compound	symmetry	case	theory	remark	result
Cu2ZnSiSe2Te2	C2	-	MACE-MPA-0 (machine-learned potential)	-	GH 21.79 GPa; Hill Young's modulus EH 57.61 GPa; Poisson's ratio from the Hill-averaged bulk and shear moduli 0.322
Ti4TaAl5	P2/m	(110) surface, 7.7 Å film	HSE	-	work function Φ 3.82 eV
CaSi6Sr9	C2/m, monoclinic	substitutional scandium on the strontium site (ScSr) (4-fold site), site fraction 1/18	PET-OMAD-S (machine-learned potential)	-	substitutional energy 0.03 eV
Al4MgY	P-3m1, trigonal	(10-10) facet, 14.3 Å thin film	HSEsol	-	theoretical band gap 0.00 eV
FeO4V	I-4m2, tetragonal	substitutional tungsten on the vanadium site (W_V), site fraction 1/4	r²SCAN	-	substitutional energy 1.09 eV
CoCs2Pd2S4	Fmmm, orthorhombic	neutral cesium-site vacancy (VCs), 36-site supercell	r²SCAN	-	net magnetic moment of the simulation cell (spin only) 5 μB; maximum site-projected spin moment 1.435 μB
OSc3	P6_322, hexagonal	(11-20) facet, 13.9 Å thin film	HSE	doubtful: it includes the strain energy of another functional's geometry	surface energy γ 1.47 J m⁻²
La2O4Sr	Cmcm, orthorhombic	substitutional barium on the lanthanum site (BaLa), 25% Ba doping	r²SCAN	doubtful: the cells may differ in a second way, such as a distortion that only some of them made, so their differences needn't come from the stated change	maximum site-projected spin moment 0.472 μB
CdHgMg2S3Se	Amm2, orthorhombic	-	GGA-PBEsol	-	direction-averaged hole mass mh (harmonic mean) 0.382 m₀; highest Gamma-point phonon wavenumber of the calculated cell 340.0 cm⁻¹; excess enthalpy over a mechanical mixture of Amm2 CdHg3S3Se and Amm2 CdMg3S3Se 8.493 meV atom⁻¹
IrPTe	Pbca, orthorhombic	(001) facet, 6.1 Å thin film	r2SCAN+SOC	-	IP 5.15 eV
CsS2SeTi	P-1, triclinic	(100) facet, 16.1 Å thin film	r²SCAN	-	surface energy γ 0.28 J m⁻²
LiAg3I4	I-42m	-	r²SCAN	-	lattice parameter a 6.535 Å; lattice constant c 13.06 Å
Y2ZrP3	I4/mmm	(100) surface, 3.9 Å film	vdW-DF3-opt1	-	work function Φ 3.53 eV
cubic Laves phase Cr2Nb	-	substitutional gallium on the niobium site (GaNb), site fraction 1/8	HSE	-	DOS within ~0.4 eV of EF 0.521 states/eV per atom
CoNi5	P4/mmm, tetragonal	(110) facet, 3.5 Å thin film	HSE12	doubtful: it includes the strain energy of another functional's geometry	surface energy γ 1.22 J m⁻²
RhSn2	I4/mcm	As substituting for Sn, 6.25% As	DFT-LDA	-	DOS within ~0.4 eV of EF 0.414 states/eV per atom